Simulation summary

Q: What does DFT (r2SCAN) give for selenium on the sulfur site in La8P3NS3 (space group R-3m) (1 out of 6)?
A: The ΔE_sub is 0.4 eV.

Q: What does DFT (LDA) give for a neutral missing selenium atom (3-fold site) in Cr4GeSe8 (space group F-43m) (26-atom simulation cell)?
A: The density of states within about 0.4 eV of the Fermi energy is 0.311 states/eV per atom, the spin polarization near the Fermi level is 59.96 %, the net spin magnetisation per cell is 23.83 μ_B and the maximum site-projected spin moment is 3.570 μ_B.

Q: What does DFT (r2SCAN) give for ordered In0.2Ga0.6Al0.2As0.6Sb0.4 (space group Cm)?
A: The volume is 26 Å3/atom.

Task: estimate the DFT (PBEsol) result for the MgScIrNi (110) surface (space group F-43m) (t_film = 4.4 Å).
Answer: calculated VBM–CBM gap 0.0 eV

Q: What does MS0 give for a two-dimensional crystal of ordered ZrSe0.75Te1.25 (space group Pm) (2 monolayers)?
A: The work function φ is 5.0 eV.

Q: What does PET-OMat-S (machine-learned potential) give for InAl2Ga3PAs5 (space group Cm)?
A: The bulk modulus B_0 is 61 GPa.

Q: What does DFT (r2SCAN) give for phosphorus on the oxygen site (4-fold site) in CaTiO3 (calcium titanium oxide) (space group Imma) (1 out of 24)?
A: The net spin magnetisation per cell is 1 μ_B and the maximum site-projected spin moment is 0.425 μ_B.

Task: estimate the PET-OMat-S (machine-learned potential) result for Sc4IrNi2Cu (space group R-3m).
Answer: ΔH_f -0.6 eV atom⁻¹

Q: What does HSE12s give for the Zr2Ni2Au (100) surface (space group P4/mbm) (t_film = 10.4 Å)?
A: The density of states within about 0.2 eV of the Fermi energy is 0.502 states/eV per atom.

Task: estimate the mBEEF result for Zr2RhPt3Si4 (space group P-4m2).
Answer: density of states within about 0.4 eV of the Fermi energy 0.229 states/eV per atom

Q: What does GW (G0W0@r2SCAN) give for a neutral Sb-on-In antisite (site 2 of 2) in InAl2Sb3 (space group Pm) (48-atom cell)?
A: The calculated HOMO-LUMO gap is 0.562 eV.

Q: What does DFT (PBEsol) give for a neutral Ge-on-Fe antisite in FeCo5Ge3 (space group P63/mcm) (36-atom cell, from the pure elements) (remark: doubtful: the cells may differ in a second way, such as a distortion that only some of them made, so their differences needn't come from the stated change)?
A: The energy of formation is 0.4 eV.

Task: estimate the HSE06+D3 result for a sheet of InBiS (space group C2/m) (1 layer).
Answer: CBM depth below vacuum 3.2 eV

Task: estimate the r2SCANh result for InGa2AlP2As2 (space group Fmm2).
Answer: calculated VBM–CBM gap 1.9 eV

Task: estimate the hybrid DFT (HSE06) result for the Y5Ag (110) surface (space group P4/mmm) (t_film = 5.0 Å) (remark: doubtful: it includes the strain energy of another functional's geometry).
Answer: surface formation energy 0.9 J/m^2

Q: What does DFT (PBEsol) give for HfTi2GeO8 (space group Pm)?
A: The calculated largest E_g near the Fermi energy is 2.900 eV and the calculated HOMO-LUMO gap is 2.900 eV.

Q: What does DFT (r2SCAN) give for the (11-20) surface of SrCoGe2 (space group R-3m) (4.0 Å film)?
A: The density of states within about 0.2 eV of the Fermi energy is 0.510 states/eV per atom and the maximum site-projected spin moment is 1.815 μ_B.

Q: What does MACE-MPA-0 (machine-learned potential) give for tin on the germanium site in La5Rh2Ge (space group Fmmm) (1 out of 4)?
A: The ΔE_sub is -0.1 eV.

Task: estimate the DFT (r2SCAN) result for MnFe9Pt2 (space group P4/mmm).
Answer: density of states within about 0.4 eV of the Fermi energy 0.736 states/eV per atom, spin polarization near the Fermi level -53.19 % and maximum site-projected spin moment 3.226 μ_B

Q: What does hybrid DFT (HSE06) give for the (110) surface of Co4Zn (space group I4/m) (11.8 Å film) (remark: doubtful: the run may have ended in a false, metastable or unconverged electronic or spin state)?
A: The density of states within about 0.2 eV of the Fermi energy is 0.194 states/eV per atom, the spin polarization near the Fermi level is 6.97 % and the maximum site-projected spin moment is 2.150 μ_B.

Q: What does DFT (r2SCAN) give for platinum on the gold site (next to 2 Al, 7 Au and 1 Sr) in SrAu10Al2 (space group P-1) (1 out of 20)?
A: The density of states within about 0.4 eV of the Fermi energy is 0.252 states/eV per atom.

Task: estimate the hybrid DFT (HSE06) result for the YAu3 (001) surface (space group Pmmn) (t_film = 15.3 Å).
Answer: calculated VBM–CBM gap 0.0 eV

Task: estimate the vdW-DF2 result for the LaPdSi (110) surface (space group I41md) (t_film = 12.0 Å).
Answer: density of states within about 0.2 eV of the Fermi energy 0.553 states/eV per atom

Q: What does DFT (LDA) give for a two-dimensional crystal of RuI3 (ruthenium(III) iodide) (space group P-31m) (2 monolayers)?
A: The density of states within about 0.2 eV of the Fermi energy is 1.256 states/eV per atom and the maximum site-projected spin moment is 0.001 μ_B.

Q: What does HISS give for the Ru5Rh (10-10) surface (space group R32) (t_film = 6.7 Å)?
A: The work function φ is 4.5 eV.

Q: What does LDA+U give for RbMnCl2Br (space group I4/mcm)?
A: The calculated largest E_g near the Fermi energy is 3.805 eV and the calculated HOMO-LUMO gap is 3.805 eV.

Q: What does hybrid DFT (HSE06) give for ordered Cd0.25Zn0.75Te (space group Pmm2)?
A: The reciprocal of the direction-averaged inverse hole effective mass is 0.236 m₀.

Task: estimate the HSEsol+SOC result for a neutral Al vacancy (site 3 of 5) in Ba2MgAl7 (space group P-4m2) (30-atom cell).
Answer: density of states within about 0.4 eV of the Fermi energy 0.256 states/eV per atom

Q: What does PET-OMat-S (machine-learned potential) give for TbAgTe2 (space group P-421m) (remark: not the ground state)?
A: The ΔH_f is -0.9 eV atom⁻¹.

Q: What does DFT (PBEsol) give for Nb6WPd (space group I4/mmm)?
A: The lowest optical phonon frequency at Γ (imaginary shown as negative) is 116.6 cm⁻¹.

Q: What does EAM (force field) give for TaNi (space group P4/nmm)?
A: The volume is 14 Å3/atom.

Q: What does DFT (r2SCAN) give for neutral gold on the silicon site in NpAu2Si2 (space group I4/mmm) (supercell size: 25 atoms, reference: pure elements) (remark: doubtful: it includes the strain energy of another functional's geometry)?
A: The energy of formation is 0.2 eV.